Calculated properties

formula; symmetry; system; functional; remark; result
isolated Ti atom adsorbed on graphene at +3% biaxial strain; -; -; DFT-PBEsol; "the same calculation in r2SCAN+rVV10 missed its lab check on metal adatoms; a closer site of lower spin may have been missed"; adsorption energy referenced to the isolated gas-phase atom (negative if bound) -2.478 eV
the aqueous cleavage of the Ge-H bond of GeH2(SiH3)-H (a cluster model of SiGe) by acid hydrolysis with H3O⁺; -; 3 further explicit waters, etchant at 1 mol/L, direct path with no adduct; ωB97M-V/SMD//B3LYP-D4; "this method missed its lab check; ωB97M-V's barriers for Ge and SiGe are far above those from measured etch rates"; "contribution of the gas-phase electronic energy to Δ‡G at T = 25 °C 69.6 kJ/mol; implicit-solvent correction to the activation free energy at 25 °C 25.6 kJ/mol; zero-point correction to the Gibbs free energy barrier at 25 °C 2.6 kJ/mol; thermal contribution to the activation enthalpy (excluding zero-point energy) at 25 °C -1.4 kJ/mol; -TΔS term in the Gibbs free energy barrier at 25 °C 51.4 kJ/mol"
α-gallia; -; O-site As, charge state +5, As relaxed off-center, resembling an interstitial–vacancy pair; DFT-PBEsol; -; "d(As–O) for the nearest O atom among the neighbours of As and of its original site 1.75 Å; As–O bond-stretching force constant (closest O atom among the neighbours of As and of its original site) 21.4 eV/Å²; arsenic–oxygen separation (2nd closest O atom neighbouring As or its initial position) 1.78 Å; As–O bond-stretching force constant k (2nd closest O among the neighbours of As and of its original site) 17.8 eV/Å²; As–O distance for the 3rd nearest O atom among the neighbors of As and of its initial site 2.17 Å; As–O stretching force constant for the 3rd nearest O among the neighbors of As and of its initial site -0.6 eV/Å²"
amorphous In-Ga-Zn oxide (In:Ga:Zn = 1:4:1); -; "Ga atom (bonded to 4 O; 2.99 Å from the defect) at interstitial H (charge -1; as H on metal; nearest metals Ga at 1.8 Å, In at 1.9 Å, Ga at 2.8 Å, Ga at 3.0 Å and Zn at 3.2 Å)"; DFT (r2SCAN); "such values missed their lab check; a learned potential made the glass; usually not the lowest form at this charge"; "⁷¹Ga NMR quadrupolar coupling parameter C_Q 14.9 MHz; η (EFG) 0.15"
amorphous In-Ga-Zn oxide (In:Ga:Zn = 1:2:1); -; "O atom (bonded to 1 In and 2 Ga; 3.10 Å from the defect) at an O vacancy holding one H (charge -1; as H on metal; the missing O was bonded to 1 In, 1 Ga and 1 Zn; nearest metals In at 1.6 Å, Zn at 1.9 Å, Ga at 2.1 Å, Ga at 3.1 Å and Ga at 3.3 Å)"; LAK on r2SCAN geometries; "such values missed their lab check; a learned potential made the glass; it may ionize in a larger cell; metals trap two of the electrons, and in HSE06 such forms are almost never as stable as charge +1; includes a lasting rearrangement of the glass"; electric quadrupole coupling constant C_Q of the O-17 nucleus 4.24 MHz
bixbyite indium sesquioxide; Ia-3; O vacancy next to In-site Hf, In site surrounded by 6 O atoms averaging 2.19 Å away, m_tot(q = +2) = 1 μB, m_tot(q = +1) = 0 μB; DFT (r2SCAN); "the pair isn't bound at some charges; such energies were too low in their lab check"; vertical optical transition energy for electron ionization at q = +1 0.66 eV
4H-carborundum; P63mc; C antisite on the Si site next to a C antisite on the Si site, 4H polytype, charge +1, spin 1/2, on the quasi-cubic site of Si and the quasi-cubic site of Si, about C1 symmetry, nucleus: Si with 4 C at 1.86 to 1.91 Å, 1.91 Å from the atom with the most spin; r2SCAN on HSE06 geometries; the isotropic part lacks core polarization; "isotropic ²⁹Si hyperfine parameter A_iso 31.8 MHz; b(²⁹Si) (A∥ = a + 2b) 1.66 MHz"
P42/nmc tetragonal HfO2, Y on 6.25% of cation sites, compensating O vacancies on 1.56% of O sites; -; epitaxial constraint: polar phase (111), biaxial strain -3%, orientation of lowest energy for this phase, 1 SQS, Hf30Y2O63; r2SCAN+rVV10; the tetragonal cell is distorted, and is tetragonal only on average; mean bond length of hafnium atoms 2.118 Å
Ruddlesden-Popper Sr5Ti4O13 with 2 Ba for Sr in 2 formula units; -; lowest arrangement found, stress-free, space group Cm, the ideal Ruddlesden-Popper cell's axes a ≤ b, single domain at 0 K and fixed strain; r2SCAN+rVV10 with PBEsol's Born charges and ε∞; "this method missed its lab check; functionals disagree on whether it's polar; seems to include a switch that may be irreversible; the cell is polar, so this may be a frozen ferroelectric's response"; "large-signal ε_r (E ∥ b, ±1 MV/cm) 191; induced dipole moment per unit volume along b at 1 MV/cm (dielectrically stiffer sense) 11.67 μC/cm2; charged energy density for a b-axis field of 1 MV/cm with the dielectrically stiffer polarity 4.35 J/cm³; induced dipole moment per unit volume at 1 MV/cm along the dielectrically softer sense of b 21.95 μC/cm2; stored energy density U under an electric field of 1 MV/cm in the more polarizable sense along b 4.37 J/cm³"
an NbOI2-type monolayer of NbOBr2; -; at -1% biaxial strain, relaxed from a polar start; r2SCAN+rVV10; not checked against measurements; "valence band maximum relative to the vacuum above (at X) -6.025 eV; E_C(Y) − E_vac,top -4.954 eV"
reaction Ir(MeCp)(cod)* → Ir(MeCp)* + cod* on Ir(111) precovered with 1.2 (MeCp) per nm²; -; 1.61 nm² cell, cod: 1,5-cyclooctadiene; rev-vdW-DF2; "a lower path, on which other bonds change too, may exist; DFT didn't follow the whole path"; "TS Ir···C distance (bond cleavage) 2.28 Å; abs(ν_imag) at the TS, rigid slab 177 1/cm; net atomic Bader charges summed over the adsorbate in the transition state 0.30 e; ΔZPE‡ (forward) -0.18 eV"
monoclinic hafnium dioxide; -; Hf-site W next to Hf-site Sn, charge +1, spin 1/2, about C1 symmetry, nucleus: O with 1 W at 2.01 Å and 2 Hf at 2.17 to 2.24 Å, 2.01 Å from the atom with the most spin; hybrid DFT (HSE06); -; "¹⁷O A_iso 0.44 MHz; ¹⁷O anisotropic HFCC A_aniso (A∥ = A_iso + 2A_aniso) -6.45 MHz; ¹⁷O quadrupole coupling constant -3.13 MHz; quadrupole asymmetry parameter 0.50; net spin within the atom's Voronoi cell 0.042 electrons; N_p↑ − N_p↓ in the atom's PAW sphere 0.015 electrons"